Th2PaN3 in C2/m was studied in r²SCAN, where its volume equals 16 Å^3/atom.
orthorhombic Ag2Mg10Ca in Fmmm was studied in r²SCAN, where its resistivity–mean free path product along the worst axis equals 13.6 ×10⁻¹⁶ Ω m².